formula; case; functional; remark; result
a-GaZnO (Ga:Zn = 1:2); O atom (bonded to 1 Ga and 2 Zn at 1.82 to 1.94 Å), defect-free, quenched sample 6; r²SCAN with semicore states; "such values missed their lab check; a learned potential made the glass"; nuclear quadrupole coupling constant C_Q of ¹⁷O 4.68 MHz
reaction Al(C2H5)3* → Al(C2H5)2* + C2H5* on Al/Ni-terminated NiAl(110) precovered with 1.2 iPr-amd per nm²; 1.64 nm² cell, iPr-amd: N,N'-diisopropylacetamidinate; optB88-vdW//rev-vdW-DF2; "the same calculation in rev-vdW-DF2 missed its lab check on clean surfaces' barriers; an earlier saddle may be higher"; saddle-point energy with respect to the gaseous reactant -0.38 eV